DFT results

Cd5HgO6 in C2/m, (010) surface, 5.0 Å film by r²SCAN → density of states within about 0.2 eV of the Fermi level 0.283 states/eV per atom
Ti3VCN3 in R3m, (11-20) surface, 7.4 Å film by PBEsol → density of states within about 0.2 eV of the Fermi level 0.524 states/eV per atom
(10-10) hexagonal AlFe3Sc2 surface in P6_3/mmc, no. 194, 12.9 Å slab by r²SCAN → density of states within about 0.2 eV of the Fermi level 0.841 states/eV per atom, spin polarisation near the Fermi level -26.78 %, largest spin moment on one atom 2.836 μB
(110) tetragonal Au5La4Y surface in P4/mmm, no. 123, 10.4 Å slab by HSE06 → density of states within about 0.2 eV of the Fermi level 0.716 states/eV per atom
(100) monoclinic CoMnS3 surface in P2_1/m, no. 11, 17.0 Å slab by PBEsol → density of states within about 0.2 eV of the Fermi level 0.532 states/eV per atom, spin polarisation near the Fermi level -1.89 %, largest spin moment on one atom 2.608 μB
Sc2ZrN3, (001) film, about 10 Å thick ({110} on the underlying cubic axes) by r²SCAN → density of states within about 0.2 eV of the Fermi level 0.311 states/eV per atom
(100) tetragonal CaGaZn3 surface in I4mm, no. 107, 6.3 Å slab by HISS → density of states within about 0.2 eV of the Fermi level 0.412 states/eV per atom
(100) tetragonal Au3InSb2 surface in I4/mmm, no. 139, 7.9 Å slab by HSE06 (remark: doubtful) → density of states within about 0.2 eV of the Fermi level 0.453 states/eV per atom
Co2Pt, (110) slab, ~7 Å slab cut parallel to the {100} planes of the cubic parent structure by AM05 → density of states within about 0.2 eV of the Fermi level 1.151 states/eV per atom, spin polarisation near the Fermi level -60.34 %, largest spin moment on one atom 1.882 μB
(110) tetragonal C2Hf4N3Zr surface in I4mm, no. 107, 4.6 Å slab by PBEsol → density of states within about 0.2 eV of the Fermi level 0.431 states/eV per atom
monoclinic copper antimony disulfide in C2/c, no. 15 by PBEsol → density of states within about 0.2 eV of the Fermi level 0.214 states/eV per atom
(001) orthorhombic AgMo6 surface in Fmmm, no. 69, 15.8 Å slab by r2SCAN+SOC → density of states within about 0.2 eV of the Fermi level 0.690 states/eV per atom
ZrTiPdIn in P4mm, (110) surface, 6.4 Å film by MGGAC → density of states within about 0.2 eV of the Fermi level 0.745 states/eV per atom
tetragonal Pt2SnY2 in P4/mbm, no. 127 by N12 → density of states within about 0.2 eV of the Fermi level 0.522 states/eV per atom
Ta2MoSi2 in P4/mbm, (100) surface, 13.1 Å film by r²SCAN → density of states within about 0.2 eV of the Fermi level 0.427 states/eV per atom
ScGeSe3 in Cmc21 by r²SCAN → density of states within about 0.2 eV of the Fermi level 0.233 states/eV per atom